1. NbSn2S2Se4 (P3m1): PBEsol+DMFT largest long-lived d-shell local moment in the paramagnetic state 0.359 Bohr magnetons, largest instantaneous d-electron local moment 1.728 Bohr magnetons, QP mass enhancement 1.258